Computed values

r²SCAN gives B1 scandium monoselenide a smallest principal value of the phonon-limited resistivity tensor at 300 K of 55.80 micro-ohm cm.
r²SCAN gives CaGaGe (P63/mmc) a smallest principal value of the phonon-limited resistivity tensor at 300 K of 74.09 micro-ohm cm.
PBEsol predicts that Ba2Rh2Sn (Immm) has a smallest principal value of the phonon-limited resistivity tensor at 300 K of 64.28 micro-ohm cm, a maximum-to-minimum directional resistivity ratio of 3.80, a ρph(77 K) from Ziman's resistivity formula of 22.00 micro-ohm cm, a temperature coefficient of the phonon-limited resistivity at 300 K of 0.340 % per K, an electron mean free time in the Drude model at 300 K of 4.0 fs and a DFT-PBEsol intraband plasma frequency of 3.51 eV.
PBEsol predicts that Nb3Se2 (I4/mmm) has a smallest principal value of the phonon-limited resistivity tensor at 300 K of 16.73 micro-ohm cm, a maximum-to-minimum directional resistivity ratio of 10.73, a ρph(77 K) from Ziman's resistivity formula of 3.49 micro-ohm cm, a temperature coefficient of the phonon-limited resistivity at 300 K of 0.365 % per K, an electron mean free time in the Drude model at 300 K of 11.6 fs and a DFT-PBEsol intraband plasma frequency of 4.20 eV.
r²SCAN gives Ti3N2 (R-3c) a smallest principal value of the phonon-limited resistivity tensor at 300 K of 35.16 micro-ohm cm.
r²SCAN gives La2Cu2Ga (Immm) a smallest principal value of the phonon-limited resistivity tensor at 300 K of 128.48 micro-ohm cm.
PBEsol predicts that Sc2ZrN3 (Immm) has a smallest principal value of the phonon-limited resistivity tensor at 300 K of 9.80 micro-ohm cm, a maximum-to-minimum directional resistivity ratio of 1.11, a ρph(77 K) from Ziman's resistivity formula of 0.36 micro-ohm cm, a temperature coefficient of the phonon-limited resistivity at 300 K of 0.519 % per K, an electron mean free time in the Drude model at 300 K of 14.7 fs and a DFT-PBEsol intraband plasma frequency of 5.66 eV.
r²SCAN predicts that Pm2Mg3Hg3 (R3m) has a smallest principal value of the phonon-limited resistivity tensor at 300 K of 24.31 micro-ohm cm.
r²SCAN predicts that Sc5Ge3 (P63/mcm) has a smallest principal value of the phonon-limited resistivity tensor at 300 K of 85.27 micro-ohm cm.
r²SCAN predicts that Nb8GaC4 (C2/m) has a smallest principal value of the phonon-limited resistivity tensor at 300 K of 52.85 micro-ohm cm.
r²SCAN predicts that Sc5S6 (C2/m) has a smallest principal value of the phonon-limited resistivity tensor at 300 K of 23.32 micro-ohm cm.
PBEsol predicts that KCa3Pd8 (R3m) has a smallest principal value of the phonon-limited resistivity tensor at 300 K of 18.91 micro-ohm cm, a maximum-to-minimum directional resistivity ratio of 1.14, a ρph(77 K) from Ziman's resistivity formula of 3.96 micro-ohm cm, a temperature coefficient of the phonon-limited resistivity at 300 K of 0.346 % per K, an electron mean free time in the Drude model at 300 K of 22.9 fs and a DFT-PBEsol intraband plasma frequency of 3.29 eV.